First-principles data

crystal; symmetry; theory; mean electron mass [electron masses]
CaReO4I; C2/m; r²SCAN+rVV10; 3.60
BaCa2BiAs; P4mm; r²SCAN+rVV10; 0.26
Cl6 Cu1 In1 Rb1; C2, #5; r²SCAN+rVV10; 11.00
La3 P1 S6; Cmc21, #36; r²SCAN+rVV10; 2.60
F6 Fe2 Sr1; C2/m, #12; r²SCAN+U; 0.54
Mg1 Np1 O6 Pt1; P-31c, #163; DFT-r2SCAN; 5.60
Ra4CaU3O12; C2/m; r²SCAN+U; 7.10
Cr2 O7 P2; C2/m, #12; r²SCAN+U; 2.60
Ce1 Na2 Se4 Tb1; P2/m, #10; r²SCAN+rVV10; 0.81
B2 Er5 F9 O6; C2/c, #15; DFT-r2SCAN; 1.00
K3 Mo1 O9 Ta2; C2/m, #12; r²SCAN+U; 0.54
Ca2 Mn1 O6 Ta1; P-1, #2; r²SCAN+U; 1.30